DFT results

Task: estimate the DD-r2SCAN result for a magnesium atom occupying a hafnium lattice site neighboring a nitrogen atom occupying an oxygen lattice site (MgHf–NO) in hafnia (Pca2₁, #29) (lowest-energy configuration for each charge state) (remark: not checked against measurements).
Answer: lowest principal value of the defect elastic dipole, q = +3, Fermi energy at the valence-band maximum (expansion positive) 3.2 eV, intermediate principal component of the defect elastic dipole in charge state +3, Fermi energy at the valence-band maximum, positive for a defect that expands the host 6.7 eV and largest eigenvalue of the defect force-dipole tensor at charge +3, with the Fermi level at the valence band edge (positive when the defect expands the lattice) 19.0 eV

Q: What does r2SCAN + T-matrix and Boltzmann transport give for a substitutional tungsten impurity (WGe) in germanium (charge q = 0, 2S = 2, n_def = 1×10²⁰ cm⁻³) (remark: this method missed its lab check; leaves out scattering by the defect's spin or reorientation)?
A: The relative reduction in κ_ph (300 K) is 40 % and the additional thermal resistivity at 300 K is 11 m K/kW.

Q: What does rev-vdW-DF2 give for an ordered monolayer of the carboxylic acid C11H5F17O2 (R-COOH → RCOO* + H*, R = 1H,1H,2H,2H-perfluorodecyl, H* on a surface anion) on bare (1̄11) surface of the monoclinic polymorph of ZrO₂ (coverage 2.25 molecules nm⁻², 1 per surface cell) (remark: this kind of calculation missed its lab check)?
A: The coating thickness t (highest atom of the surface before coating to highest atom of the monolayer, H ignored) is 10.5 Å.

Task: estimate the HSE06 on r2SCAN+rVV10 geometries result for layered hexagonal (held flat) AlN with Mg on 4.17% of the cation sites and V on 2.08% of the cation sites (stress-free, one quasi-random Al45Mg2VN48 cell) (remark: this method missed its lab check).
Answer: calculated bandgap (counting any defect levels) 1.64 eV

Task: estimate the rev-vdW-DF2 result for the reaction SiH3Cl* → SiH2Cl* + H* on Si-terminated tetragonal MoSi2(112) precovered with 14.5 F per nm² (1.24 nm² cell) (remark: this method missed its lab check on clean surfaces' barriers; the layer has a lower arrangement that the search missed; the surface itself rearranges; the layer rearranges into a higher form than its reference, and a lower one may exist; may include a further rebuilding of the surface).
Answer: E_a,app (from the gas-phase reactant) 1.04 eV

Q: What does r2SCAN give for polar o-ZrO₂ with 6.25% of the cations replaced by Ce (Zr₃₀Ce₂O₆₄ SQS (one configuration), (111) film strained biaxially by 0%, collective polarization reversal, o-t-o path) (remark: the same calculation in r2SCAN+rVV10 missed its lab check; real films switch at far lower fields)?
A: The intrinsic switching field from the maximum slope of the energy path, forward is 8.5 MV/cm and the intrinsic coercive field from the maximum slope of the switching path, backward is 8.4 MV/cm.

Task: estimate the r2SCAN result for an interstitial O2 molecule in amorphous In-Zn oxide (In:Zn = 1:3) (charge -2, as a peroxide ion, with O bonded to Zn at 2.14 Å, In at 2.14 Å, Zn at 2.43 Å, and O bonded to Zn at 1.96 Å, Zn at 2.03 Å) (remark: a learned potential made the glass; in a larger cell the conduction band may take its electrons).
Answer: O–O bond distance 1.493 Å, highest local vibrational mode frequency of the defect (harmonic, frozen host) 855 cm-1 and average net Bader charge on that O -0.71 e

Q: What does B2GP-PLYP-D3(BJ)//ωB97X-D3(BJ) give for the gas-phase dissociative electron attachment e⁻ + ZnEt(OSiH3) → ZnEt⁻ + SiH3O (remark: not checked against measurements)?
A: The 0 K thermochemical limit for the reaction is 3.97 eV.

Q: What does RPBE//r2SCAN+rVV10 give for the reaction triazole → C2H2N3* + H* (by C-H scission; triazole = 1,2,4-triazole) on clean Mo(110) surface (1.12 nm² periodic slab model) (remark: not checked against measurements)?
A: The annealed-surface reaction energy, separated reactants to adsorbed products is -1.66 eV.

Task: estimate the PBEsol result for Y on W's site at the 1/2⟨111⟩ edge dislocation in W (Im-3m) (Burgers vector 1/2⟨111⟩, line along ⟨112⟩, glide plane (110), one defect per 7.7 Å of line) (remark: the same calculation in r2SCAN missed its lab check).
Answer: segregation energy to the dislocation, sign chosen so that positive means attraction 2.13 eV

Q: What does ωB97M-V//ωB97X-D3(BJ) give for the gas-phase EI fragmentation pathway TaI₂ + e⁻ → TaI + I⁺ + 2e⁻ (remark: not checked against measurements; includes a large, rough spin-orbit shift; a ground state's spin is unsure)?
A: The 0 K thermochemical limit for the reaction is 14.18 eV.

Q: What does PBEsol give for the band of the bend of CH bonded to two C and Hf (mixed with the C-C stretch of CH bonded to two C; the 3rd highest in wavenumber of 8 such; one mode per cell) at the reacting site after the step O-H* + Hf(MeCp)2Me(OMe) → O-Hf(MeCp)2(OMe)* + CH4 on surface-hydroxylated α-Al₂O₃(0001) with bridge-bonded OH at an areal density of 15.3 nm⁻² (slab model with a cell area of 1.4 nm²) (remark: not checked against measurements; the product may have lower forms; rough, from few k-points)?
A: The in-plane infrared intensity I_x + I_y per cell is 4.9 km/mol.

Task: estimate the LAK on r2SCAN geometries result for a Ga atom (neighbours O at 1.82, 1.83, 1.98, 1.98 and 2.15 Å; nearest metal In at 3.03 Å; 2.52 Å from the defect) at interstitial H (charge +1; as a hydroxyl; nearest metals Ga at 2.5 Å, In at 2.7 Å, In at 2.8 Å, Ga at 3.1 Å and In at 3.1 Å) in amorphous InGaZnO₄ (remark: such values missed their lab check; a learned potential made the glass).
Answer: ⁷¹Ga NMR quadrupolar coupling parameter C_Q -24.3 MHz and quadrupolar asymmetry parameter η_Q 0.14

Task: estimate the PBEsol + Boltzmann transport result for Si-terminated MnP-type NiSi(001) under a thin melt-quenched TiN layer (overlayer of 45 atoms/nm², averaged over 2 samples, substrate cut with its top layer 0.59 Å above the next (Ni) layer, surface cell area 103 Å²) (remark: the same calculation in r2SCAN missed its lab check on pure metals; a learned potential made the layer; the bare face reconstructs in this cell; so thin a layer can crystallize, which makes the result depend on the cell).
Answer: degree of diffuse electron scattering, 1 - p (0 when purely specular) 0.685, thickness-normalized surface resistivity contribution, Δρ·t per surface, thick film, current-direction average 11.89 μΩ cm nm, surface-scattering contribution to the resistivity–thickness product per surface, thick-film limit, current along [010] 16.37 μΩ cm nm and surface-scattering contribution to the resistivity–thickness product per surface, thick-film limit, current along [100] 7.40 μΩ cm nm

Q: What does r2SCAN give for a Ga atom (bonded to 5 O; 3.23 Å from the defect) at interstitial H (charge -1; as H on metal; nearest metals In at 1.8 Å, In at 2.0 Å, Ga at 3.2 Å, In at 3.3 Å and Zn at 3.5 Å) in In-Ga-Zn oxide (amorphous, 10:1:1 metal atomic ratio) (remark: such values missed their lab check; a learned potential made the glass; usually not the lowest form at this charge)?
A: The ⁷¹Ga NMR quadrupolar coupling parameter C_Q is -20.9 MHz and the quadrupolar asymmetry parameter η_Q is 0.81.

Q: What does PBE0-D3(BJ) give for the gas-phase reaction Ni(CO)3 → Ni(CO)2 + CO (remark: this method missed its lab check)?
A: The bond dissociation energy at 298 K (as an enthalpy) is 141.9 kJ mol⁻¹ and the reaction entropy at a temperature of 298 K and a pressure of 1 bar is 150 J/(mol K).

Q: What does r2SCAN+rVV10 give for wurtzite-structure GaN containing 25 at.% calcium and 25 at.% titanium relative to total cations (fully relaxed, single Ga₂₄Ca₁₂Ti₁₂N₄₈ SQS) (remark: not checked against measurements)?
A: The electromechanical coupling factor kt² is 8.7 %.

Q: What does transition-state theory on r2SCAN+rVV10 give for the reaction GaCH3(g) + H* → GaH(CH3)* (insertion in a surface bond) at a surface P atom on In₀.₅Ga₀.₅P(001) 2×2 surface under H coverage (one H per dimer, 1.28 nm² cell) (remark: not checked against measurements; one random arrangement of the alloy)?
A: The log₁₀ of the rate of crossing the barrier from the gas, per free site, in s⁻¹, at p = 1 Torr and T = 550 °C is 4.3, the log₁₀ of the rate of crossing the barrier from the gas, per free site, in s⁻¹, at p = 1 Torr and T = 700 °C is 4.1, the log10[k(400 °C)/s⁻¹], starting from the adsorbed state is 8.8, the log10[k(550 °C)/s⁻¹], starting from the adsorbed state is 9.5 and the log10[k(700 °C)/s⁻¹], starting from the adsorbed state is 9.9.

Task: estimate the transition-state theory on HSE06-D3(BJ)//r2SCAN+rVV10 result for MoCl5 adsorbed on a full inhibitor layer of tris(dimethylamino)(methyl)silane (bound by SiMe(NMe2)3 + H* → SiC5H15N2* + C2H7N; 1.4 per nm²) on a-SiO₂ with an OH site density of 4.1 sites/nm² (surface cell area 1.45 nm², p = 10 Pa) (remark: not checked against measurements; its electronic state is in doubt; one patch of a glass that a learned potential made; the adsorbed precursor is ionized, so this holds only at about one per cell; the slab has a lower form; with estimated vibrations).
Answer: log10(equilibrium coverage) of the molecularly adsorbed species at 400 °C, as a fraction of sites and with reactions neglected -8.1

Q: What does ωB97X-D3(BJ) give for gaseous InBr3(NCMe)⁺ (doublet, cation of: (acetonitrile)tribromoindium)?
A: The distance from the In centre to the nearest ligand Br atom is 2.379 Å, the maximum In–Br distance (central atom to ligand) is 2.522 Å, the distance between In and N is 2.187 Å, the minimum bond angle θ(Br–In–Br) is 71 degrees, the widest Br–In–Br angle is 132 degrees and the narrowest Br–In–N angle is 103 degrees.

Q: What does r2SCAN give for an O atom (bonded to 3 In; 3.26 Å from the defect) at an O vacancy holding one H (charge +1; as H on metal; the missing O was bonded to 2 In, 1 Ga and 1 Zn; nearest metals In at 2.0 Å, In at 2.2 Å, Zn at 2.5 Å, Ga at 2.8 Å and Zn at 3.6 Å) in In-Ga-Zn oxide (amorphous, 5:1:3 metal atomic ratio) (remark: such values missed their lab check; a learned potential made the glass; the structure isn't a minimum in HSE06)?
A: The nuclear quadrupole coupling constant C_Q of ¹⁷O is 5.83 MHz and the quadrupolar asymmetry parameter η_Q is 0.64.

Task: estimate the PBEsol + non-self-consistent spin-orbit coupling on rescaled r2SCAN geometries result for a free-standing (110) nanofilm (thickness 1.17 nm) of tantalum metal (Im3̄m, #229) (5 atomic planes, ordered array of 6.5 N adatoms per nm² on the upper surface).
Answer: N(E_F) per atom of the conductor 1.28 states/(eV atom)

Task: estimate the DD-r2SCAN result for a mercury atom occupying a gallium lattice site (HgGa) in gallium(III) nitride (lowest-energy configuration for each charge state) (remark: not checked against measurements).
Answer: relaxation volume of the defect with charge 0 10.0 Å3, strain derivative of the formation energy in charge state 0 under tensile biaxial strain in the (001) plane -165 meV/%, strain derivative of the defect formation energy for uniaxial stress along [100] (tensile strain positive), charge state 0, minimum over defect orientations -85 meV/% and rate of change of the formation energy with uniaxial-stress tensile strain along [100], q = 0, highest value over orientations -41 meV/%

Q: What does r2SCAN-D4//ωB97X-D3(BJ) give for the gas-phase ion-pair formation e⁻ + GeH(OH) → GeH⁺ + OH⁻ + e⁻ (remark: not checked against measurements)?
A: The 0 K thermochemical limit for the reaction is 10.59 eV.

Q: What does LAK on r2SCAN geometries give for ZnO (P63mc) with B on 6.25% of the Zn sites (2.6×10²¹ cm⁻³) (periodic array of neutral dopants, at the undoped r2SCAN lattice, no spin-orbit coupling) (remark: not checked against measurements)?
A: The number of conduction-band electrons per donor is 1.

Task: estimate the r2SCAN-D4/SMD//B3LYP-D4 result for the aqueous Si(OSiH₃)₃-OSiH₃ + HF reaction (Si–O cleavage, SiO₂ cluster model) (3 added explicit waters, c(etchant) = 1 mol/L, along the associative path) (remark: this method missed its lab check).
Answer: G(reactant complex) − G(separated reactants) at 25 °C 32.6 kJ mol⁻¹, Gibbs free energy of the first transition state (Si-F bond formation and H transfer) relative to the separated reactants at 25 °C 60.2 kJ mol⁻¹, Gibbs free energy at 25 °C of adduct intermediate Int1 referenced to the infinitely separated reactants 56.9 kJ mol⁻¹, ΔG(IM2) relative to isolated reactants (adduct, T = 25 °C) 50.8 kJ mol⁻¹ and ΔG_PC relative to isolated reactants (T = 25 °C) 31.0 kJ mol⁻¹

Task: estimate the harmonic transition-state theory on RPBE//rev-vdW-DF2 result for the dissociation of adsorbed TaBr into adsorbed Ta and Br on Al-terminated Al₃Ta(110).
Answer: base-10 logarithm of the forward reaction rate constant in s⁻¹ at 200 °C 2.0, base-10 logarithm of the forward reaction rate constant in s⁻¹ at 300 °C 3.8, base-10 logarithm of the forward reaction rate constant in s⁻¹ at 400 °C 5.1 and log10(k_rev/s⁻¹) at 300 °C, per site at unit coverages 10.8

Q: What does harmonic transition-state theory on RPBE//rev-vdW-DF2 give for the step with initial state cyclo[C(CHC)CCCHCHCH]* and final state CCHCHCHC(C)CHC* on Ru (101̄1) (remark: the barrier may be far too high, as the path may not begin at the reactant's lowest pose)?
A: The base-10 logarithm of the forward reaction rate constant in s⁻¹ at 200 °C is 6.2, the base-10 logarithm of the forward reaction rate constant in s⁻¹ at 300 °C is 7.5, the base-10 logarithm of the forward reaction rate constant in s⁻¹ at 400 °C is 8.5 and the log₁₀ of the backward rate constant k_b (s⁻¹) at 300 °C is 3.6.

Q: What does PBEsol give for Ruddlesden-Popper Sr2TiO4 with 2 Sn for Ti in 4 formula units (lowest arrangement found, stress-free, space group P21/c, the ideal Ruddlesden-Popper cell's axes a ≤ b) (remark: the same calculation in r2SCAN+rVV10 missed its lab check)?
A: The soft-mode wavenumber along a is 137 cm-1, the soft-mode wavenumber along b is 137 cm-1, the c-axis soft-mode frequency is 190 cm-1, the a-axis soft-mode contribution normalized to the a-axis ionic dielectric constant is 0.17, the Δε_soft/ε_ion along b is 0.17 and the soft-mode fraction of the ionic dielectric tensor component ε_ion,cc is 0.26.

Q: What does ωB97M-V/SMD//B3LYP-D4 give for the fourth transition state in the aqueous cleavage of the Si-F bond of SiF3-F by HO2⁻ (keeping its O-O bond) (3 further explicit waters, etchant at 1 mol/L, associative path; at this point: Si-F breaks and 3 H transfers)?
A: The Wiberg bond index of the Si–F bond to the leaving group is 0.19, the net atomic charge of the silicon centre from intrinsic atomic orbitals is 1.96 e and the IAO charge on the leaving F is -0.55 e.

Q: What does LDA give for the polar Pca2₁ phase of Hf₀.₅Zr₀.₅O₂ with 6.25 cat.% Sc and 6.25 cat.% Ta (zero pressure, single Hf₁₄Zr₁₄Sc₂Ta₂O₆₄ SQS realization, uniform (no nucleation or domain walls) switching via Pbcm with through-plane O displacement past the cations) (remark: not checked against measurements)?
A: The barrier height for polarization switching is 144.4 meV per formula unit, the end-point energy difference of the switching path (final minus initial) at fixed dopant arrangement is 0.5 meV per formula unit and the spontaneous polarization P_s (half the switched charge along c) is 67.0 μC cm⁻².

Task: estimate the PBEsol on r2SCAN geometries result for interstitial hydrogen at a coherent (111) twin boundary in silicon carbide (F4̄3m, #216) (rotation-type twin, total supercell charge +1) (remark: not checked against measurements).
Answer: minimum segregation energy over sites in the planar fault, for the side of the polar fault on which the defect has the lower energy, negative if bound to the fault 0.039 eV and dopant segregation energy at the most favorable site near the fault, taken from the side of the polar fault with the lower dopant energy, negative values meaning segregation is favored 0.006 eV